DFT-r2SCAN gives HfWC$_{2}$ (space group No. 194) a magnetization M of 0.0 μB per atom. r2SCAN+rVV10 gives MgHfCr4Ga2 (space group P4/mmm) a magnetization M of 0.0 μB per atom. DFT-r2SCAN gives Na$_{2}$S$_{2}$ (space group No. 64) a magnetization M of 0.0 μB per atom. r2SCAN+rVV10 predicts that TlNbOCl$_{4}$ (space group No. 5) has a magnetization M of 0.0 μB per atom. r2SCANh predicts that Tl$_{2}$CuIn$_{3}$Se$_{6}$ (space group No. 160) has a magnetization M of 0.0 μB per atom. r2SCAN+rVV10 predicts that Cd$_{3}$In (space group No. 221) has a magnetization M of 0.0 μB per atom. DFT-r2SCAN gives MgReCO6 (space group P-1) a magnetization M of 0.0 μB per atom. DFT-HSE06 predicts that Pb$_{5}$Ta$_{4}$O$_{15}$ (space group No. 5) has a magnetization M of 0.0 μB per atom. HSE06+D3 predicts that ZnIn$_{2}$Se$_{4}$ (space group No. 11) has a magnetization M of 0.0 μB per atom. r2SCAN+rVV10 gives Na$_{2}$AgBi (space group No. 123) a magnetization M of 0.0 μB per atom. DFT-r2SCAN gives Ba$_{8}$CdTe$_{3}$O$_{18}$ (space group No. 14) a magnetization M of 0.0 μB per atom. r2SCAN+rVV10 predicts that LiBeBr$_{3}$ (space group No. 136) has a magnetization M of 0.0 μB per atom. optB86b-vdW gives InBr (space group Fm-3m) a magnetization M of 0.0 μB per atom. DFT-PBEsol predicts that CaScIr$_{5}$P$_{2}$ (space group No. 123) has a magnetization M of 0.0 μB per atom. DFT-PBEsol gives LiY$_{2}$Ga (space group No. 225) a magnetization M of 0.0 μB per atom. DFT-r2SCAN predicts that Cr3Si-type Nb$_{3}$Os has a magnetization M of 0.0 μB per atom. r2SCAN+rVV10 gives Y$_{2}$C$_{2}$HBr (space group No. 8) a magnetization M of 0.0 μB per atom. vdW-DF-cx gives K$_{3}$OBr (space group No. 194) a magnetization M of 0.0 μB per atom. DFT-r2SCAN predicts that RhBe4Ge (space group F-43m) has a magnetization M of 0.0 μB per atom. rev-vdW-DF2 predicts that LiGa(CN$_{2}$)$_{2}$ (space group No. 21) has a magnetization M of 0.0 μB per atom. DFT-r2SCAN gives LaNiH4 (space group Cmcm) a magnetization M of 0.0 μB per atom. DFT-r2SCAN predicts that Pt$_{4}$Se$_{2}$SCl$_{2}$ (space group No. 119) has a magnetization M of 0.0 μB per atom. r2SCAN+rVV10 gives Tl$_{4}$CaI$_{2}$Br$_{4}$ (space group No. 128) a magnetization M of 0.0 μB per atom. DFT-r2SCAN predicts that V$_{3}$Mo$_{3}$P$_{2}$ (space group No. 23) has a magnetization M of 0.0 μB per atom. r2SCAN+D4 gives SbOF$_{3}$ (space group No. 136) a magnetization M of 0.0 μB per atom. DFT-PBEsol gives SbSeS (space group No. 160) a magnetization M of 0.0 μB per atom. r2SCAN+rVV10 predicts that NbI2Cl3 (space group Pmmn) has a magnetization M of 0.0 μB per atom. DFT-r2SCAN predicts that BaPdSi3 (space group I4mm) has a magnetization M of 0.0 μB per atom. r2SCAN+rVV10 predicts that FrGeCl$_{3}$ (space group No. 36) has a magnetization M of 0.0 μB per atom. DFT-r2SCAN gives KCuZrSe$_{3}$ (space group No. 63) a magnetization M of 0.0 μB per atom. DFT-r2SCAN predicts that Na$_{4}$TiO(PO$_{4}$)$_{2}$ (space group No. 39) has a magnetization M of 0.0 μB per atom. DFT-r2SCAN gives PaGa3 (space group Pm-3m) a magnetization M of 0.0 μB per atom.